Sn₃AsO₄F₃ [R3] was studied in r2SCAN, where its static dielectric constant equals 16.5.
Ag₂SOH₂ [Pmn2₁] was studied in PBEsol (remark: doubtful), where its static dielectric constant equals 9.6.
BaCa₂As₂ [P-3m1] was studied in PBEsol, where its static dielectric constant equals 15.7.
CsH [P6₃/mmc] was studied in r2SCAN, where its static dielectric constant equals 7.3.